First-principles data

compound & space group & case & functional & remark & electron band mass [m_0] \\
\hline
norsethite BaC2MgO6 & R-3c & - & PBE & - & 1.08 \\
O2Zr & Pca2_1 & +3% biaxial strain in the (100) plane, other dimensions held & PBEsol & doubtful & 1.77 \\
MoS7TeW3 & - & free-standing 2D crystal, -1.2% biaxial strain in its plane & PBE & doubtful & 0.54 \\
ordered HfS1.5Se0.5 & P3m1 & +2.25% shear strain between [0001] and [11-20] & LDA & doubtful & 0.56 \\
BaO6PbSrTi & Pmm2 & +2.4% biaxial strain in the (001) plane, other dimensions held & r²SCAN & - & 0.50 \\
scheelite GeHfO4 & - & -1% uniaxial strain along [100] & RPBE & doubtful & 0.71 \\
OPb & - & free-standing 2D crystal, -2.4% uniaxial strain in its plane, at right angles to a shortest lattice vector & PBE & - & 0.39 \\
Ge5Si9 & C2 & -0.8% biaxial strain in the (001) plane & GFN1-xTB (tight binding) & doubtful: the gap is so narrow that the bands may be inverted & 0.34 \\
S2Sn & I4/m & +0.75% uniaxial strain along [001] & PBEsol & doubtful: the gap is so narrow that the bands may be inverted & 0.15 \\
Cs2NbO6Ta & Fm-3m & - & r²SCAN & - & 0.43 \\
Cl6TeTl2 & Fm-3m & +2% uniaxial strain along [001], other dimensions held & PBEsol & - & 0.45 \\
Al2Ba3O8Zr & Cm & - & PBEsol & - & 0.57 \\